PBE0-D3(BJ) on r²SCAN+rVV10 geometries run on sp²-bonded a-BN, reaction B-N + HCl → B-Cl + H-N of one molecule with one B-N bond, at one 1.44 Å bond picked as typical, with the attacked B bonded to 3 N, and the leaving N to 3 B at angles of 110° and 119° to the bond (remark: barely checked against measurements; the glass is a bond-switching model; probably about 0.2 eV too low, to judge by coupled cluster on molecules; the highest of 2 saddles; a higher saddle may lie on the way) finished: TS energy (relative to the isolated molecule and bare glass) = 2.10 eV, E_TS − E(lowest state of the molecule beside the bond) = 1.84 eV
r²SCAN on r²SCAN+rVV10 geometries run on Al2SiO5 glass, reaction Al-O + HBr → Al-Br + H-O of one molecule with one Al-O bond, lowest found in a search over such bonds (remark: barely checked against measurements; a learned potential made the glass; probably about 0.2 eV too low, to judge by coupled cluster on molecules; the search is unsure in glasses with a metal; the molecule may have easier ways to react) finished: TS energy (relative to the isolated molecule and bare glass) = 0.17 eV
r²SCAN on r²SCAN+rVV10 geometries run on MgAl2O4 glass, reaction Al-O + HF → Al-F + H-O of one molecule with one Al-O bond, at one 1.76 Å bond picked for a low transition state, with the attacked Al bonded to 4 O, and the leaving O to 2 Al and 1 Mg at angles of 109° and 151° to the bond (remark: barely checked against measurements; a learned potential made the glass; other bonds change too; probably about 0.2 eV too low, to judge by coupled cluster on molecules; the search is unsure in glasses with a metal; the attacked bond doesn't fully break; a higher saddle may lie on the way) finished: TS energy (relative to the isolated molecule and bare glass) = -0.32 eV
rev-vdW-DF2 on r²SCAN+rVV10 geometries run on GeSe glass, reaction Ge-Se + HF → Ge-F + H-Se of one molecule with one Ge-Se bond, at one 2.55 Å bond picked for a low transition state, with the attacked Ge bonded to 2 Se, and the leaving Se to 2 Ge at an angle of 107° to the bond (remark: barely checked against measurements; a learned potential made the glass; probably about 0.2 eV too low, to judge by coupled cluster on molecules; the attacked bond doesn't fully break) finished: TS energy (relative to the isolated molecule and bare glass) = 0.40 eV, E_TS − E(lowest state of the molecule beside the bond) = 0.66 eV